First-principles data

monoclinic Ca2GaAl2 (space group C2/m, monoclinic) was studied in DFT-r2SCAN, where its mean Bader charge (Ca) equals 1.32 e, its mean Bader charge (Ga) equals -1.79 e and its mean Bader charge (Al) equals -0.42 e.